EAM (force field) gives the (001) AuTa4 surface (space group Fmmm) (film thickness 11.3 Å) an E_surf of 1.95 J/m2.
MS-PBEl predicts that Hf substituting for Lu in LuCuO2 (space group P63/mmc) (1 in 8) (remark: doubtful: it includes the strain energy of another functional's geometry) has an energy of substitution of 1.74 eV.
DD-r2SCANH gives an Al-on-Pb substitution (site 3 of 3) in Hf3O12Pb4Ti (space group Pm) (1 of 8 replaced) (remark: doubtful) a calculated largest eigenvalue gap in the neighborhood of the Fermi level of 2.378 eV.
HSE06 hybrid DFT gives the (010) surface of KBr2 (space group C2/m) (4.9 Å film) an electron affinity χ of 3.56 eV.
HSE06 hybrid DFT predicts that Se substituting for F (site 1 of 3) in ZnInF5 (space group C2/c) (1 in 20) has a cell parameter a of 8.922 Å, a unit cell dimension b of 6.526 Å, a unit-cell edge length c of 7.914 Å, an average of the 3 shortest interatomic distances from the doping site of 2.524 Å and a per-atom volume change ΔV/V_0 of 7.708 %.
GGA-PBEsol gives the (10-10) Ba3MnO6Sb2 surface (space group P-3m1) (film thickness 15.0 Å) a calculated energy band gap of 0.00 eV.
DD-RSH-CAM gives O7TaY3 (space group P-1) a calculated largest eigenvalue gap in the neighborhood of the Fermi level of 6.541 eV and a calculated E_LUMO − E_HOMO of 6.541 eV.
OFR2 predicts that Ca4MgNbO6 (space group C2/m) (remark: doubtful: it includes the strain energy of another functional's geometry) has a formation energy of -2.61 eV per atom.